{"compound": "orthorhombic BaSrZr₂O₆", "space_group": "#38", "system": "+4.5% biaxial strain in the (001) plane, other dimensions held", "method": "HSE06@PBE", "calculated lowest direct bandgap [eV]": 5.139}